## amorphous-phase HfSiO₄, one Ne atom, energetically preferred site in one glass model, centered 3.07 Å from the nearest atom of the unperturbed network, closest approach Ne–O at 3.09 Å
r²SCAN+rVV10 results
remark: not checked against measurements; a learned potential made the glass
energy of solution from the gas phase (negative if energetically favourable): -0.17 eV
zero-point correction to the dissolution energy: 0.01 eV